Computed values

amorphous InGaZnO4 containing an O_i defect, at a site where it rests at charge 0 as a peroxide ion, with O bonded to In at 2.24 Å, In at 2.25 Å, In at 2.30 Å, and O bonded to Ga at 2.09 Å, Ga at 2.32 Å
functional: DD-PBE0
remark: a learned potential made the glass; not checked against measurements, and a related check on crystals missed; a single hole may be bound too weakly; one site in one model
E_c − ε(0/1-): 1.39 eV
E_c − ε(1-/2-): 1.57 eV
ε(0/1-) − E_v: 1.91 eV
ε(1-/2-) − E_v: 1.73 eV